First-principles data

r2SCAN+rVV10 predicts that NbAs(101)/IrSb$_3$(110) has a shortest distance across of 2.43 Å.
r2SCAN+rVV10 predicts that NaCl(100)/KDyS$_2$(10-14) has a work of separation of 0.251 J/m², a shortest distance across of 3.00 Å and an interface dipole of -0.436 eV.
r2SCAN gives SrCu2SiS4 in P3121 a magnetic moment of 0.00 μB/atom.
r2SCAN gives the (101) surface of ZnCr3O4 in Cm a surface energy of 0.31 J/m2.
r2SCAN+rVV10 with HSE06 band edges gives Cmme Pb2OClF(010) on F-43m AlP(110) a valence offset (film less substrate) of -1.49 eV and a conduction offset (film less substrate) of -0.421 eV.
HSE06 predicts that Ta$_2$V$_4$O$_9$ in P-3c1 has a calculated band gap of 2.26 eV.
r2SCAN+rVV10 predicts that Tl$_3$Ga$_5$O$_{12}$ in Pc has a magnetic moment of 0.00 μB/atom.
r2SCAN+rVV10 predicts that ZrTe(10-11)/AlN(10-10) has a shortest distance across of 2.21 Å and an interface dipole of 0.227 eV.
r2SCAN+rVV10 predicts that Pt$_2$Ge$_3$(100)/NbO$_2$(100) (remark: this method failed a lab check: work of separation) has a work of separation of 1.14 J/m².
r2SCAN+rVV10 gives hexagonal Si$_3$N$_4$(10-10)/SiGe(110) a work of separation of 2.69 J/m², a shortest distance across of 1.75 Å and an interface dipole of -0.442 eV.
r2SCAN+rVV10 predicts that P42/mnm NiF2(100) on P42/mnm ZnF2(100) has a work of separation of 1.84 J/m², a shortest distance across of 1.98 Å and an interface dipole of 0.217 eV.
r2SCAN+rVV10 predicts that KBr(100)/monoclinic HfO$_2$(11-1) has a work of separation of 0.431 J/m², a shortest distance across of 2.60 Å and an interface dipole of -0.800 eV.
r2SCAN+rVV10 gives CaPdF$_6$(01-12)/CaPtF$_6$(01-12) a work of separation of 0.944 J/m², a shortest distance across of 2.26 Å and an interface dipole of -0.122 eV.
r2SCAN+rVV10 gives BaMoO$_3$(100)/Nb$_3$B$_4$(001) a work of separation of 3.39 J/m², a shortest distance across of 2.06 Å and a contact potential of -0.753 eV.
r2SCAN+rVV10 gives P6322 Ni3N(0001) on F-43m BP(110) (remark: this method failed a lab check: work of separation) a work of separation of 3.40 J/m².
r2SCAN+rVV10 gives P63/mmc La(0001) on Pm-3m SrTiO3(100) (remark: this method failed a lab check: work of separation) a work of separation of 1.22 J/m².
HSE06+SOC predicts that the Si$_{0.1875}$Ge$_{0.6875}$Sn$_{0.125}$/Ge heterojunction, coherently strained to (001)-oriented Ge has an electron barrier from the first layer into the second of -0.0247 eV, a hole barrier from the first layer into the second of 0.0764 eV, a calculated first layer's gap of 0.664 eV and a calculated second layer's gap of 0.716 eV.
r2SCAN+rVV10 with HSE06 band edges predicts that AlGa$_3$N$_4$(010) [wurtzite (11-20)] covered by BaF$_2$(111) has a valence offset (film less substrate) of -4.16 eV and a conduction offset (film less substrate) of 0.941 eV.
r2SCAN gives Fe$_5$Co$_4$Al in P4/mmm a volume of 11.5 Å³/atom.
Experiment gives W on GaN a Schottky barrier for electrons of 0.68 eV (298 K, recessed anode on AlGaN/GaN diode, metal contacts GaN channel sidewall, I-V). r2SCAN+rVV10 with HSE06 band edges gives a film of bcc W(100) on hexagonal GaN(10-10) (remark: this method failed a lab check: a barrier's change between two metals on one substrate) an electron barrier of 1.15 eV and a hole barrier of 2.05 eV.
r2SCAN+rVV10 with HSE06 band edges predicts that Y$_3$TaO$_7$(100) covered by ScTaO$_4$(110) has a valence offset (film less substrate) of -1.02 eV and a conduction offset (film less substrate) of -0.289 eV.
r2SCAN predicts that Na$_3$CuTa$_4$O$_{12}$ in P-4m2 has a calculated band gap of 0.42 eV.
r2SCAN+rVV10 predicts that AuSn(10-10)/SrSnO$_3$(010) has a shortest distance across of 2.09 Å and an interface dipole of 0.253 eV.
r2SCAN+rVV10 predicts that P63/m Si3N4(0001) on F-43m AlP(111)A has a work of separation of 2.94 J/m², a shortest distance across of 1.83 Å and an interface dipole of 1.40 eV.
r2SCAN+rVV10 predicts that ScGe(010)/YGe$_3$(010) has a shortest distance across of 2.88 Å.
r2SCAN+rVV10 with HSE06 band edges gives La$_2$Si$_2$O$_7$(011) covered by hexagonal MoS$_2$(0001) a valence offset (film less substrate) of 0.216 eV and a conduction offset (film less substrate) of -5.29 eV.
r2SCAN+rVV10 predicts that MgO(100)/RuP$_2$(101) has a work of separation of 0.852 J/m², a shortest distance across of 2.65 Å and an interface dipole of -1.47 eV.
r2SCAN+rVV10 with HSE06 band edges gives SnO$_2$(110) covered by monoclinic HfO$_2$(11-1) a valence offset (film less substrate) of 0.406 eV and a conduction offset (film less substrate) of 3.22 eV.
r2SCAN+rVV10 with HSE06 band edges gives ZrS$_2$(0001) covered by hexagonal GaN(0001)A a valence offset (film less substrate) of -1.47 eV and a conduction offset (film less substrate) of 0.0608 eV.
r2SCAN with HSE06 band edges gives TaSi on amorphous Al2O3 (remark: a learned potential made the glass; doubtful) a hole barrier of 4.28 eV.
rev-vdW-DF2 predicts that Sc$_3$N$_2$ in P-3m1 has a calculated band gap of 0.00 eV.
r2SCAN gives Ho$_2$Pt$_3$Al$_9$ in Cmcm a shear modulus of 82 GPa and a Young's modulus of 204 GPa.